[r²SCAN] SrCaO2 [P4/mmm]: LTC in the direction of easiest heat flow at 300 K from the phonon Boltzmann equation at the r2SCAN level = 7.06 W m⁻¹ K⁻¹